First-principles data

[r2SCAN] BaAu2Sn2 (space group P4/nmm): hyperbolic bandwidth = 0.00 eV, C* = 3, CIE L* = 77, a* = 3, yellowness (b*) = 2, lowest plasma energy ħω_p over all polarisations = 3.62 eV
[r2SCAN] LiHgZn (space group Pnma): hyperbolic bandwidth = 0.00 eV, C* = 7, CIE L* = 85, a* = 7, yellowness (b*) = 1, lowest plasma energy ħω_p over all polarisations = 5.65 eV